DFT results

Formula; Case; Functional; Remark; CQ(¹¹⁵In) [MHz]
bixbyite diindium trioxide; cadmium substituting for indium, charge 0, spin 1/2, on the In site with 6 O at a mean 2.19 Å, about C2 symmetry, nucleus: In with 6 O at 2.14 to 2.23 Å, 4.33 Å from the atom with the most spin, mean of 2 alike; r²SCAN on HSE06 geometries; the sign means little, as η is near 1; 119